Calculated properties

With GGA-PBEsol, we obtain for Fe3GaSi2 in P6/mmm a V/N of 13 Å³/atom.
Calculations on cubic lutetium niobate (LuNbO4) in F-43m, #216 with WC (remark: doubtful) yield a hole effective mass (harmonic mean over directions) of 1.797 m_0.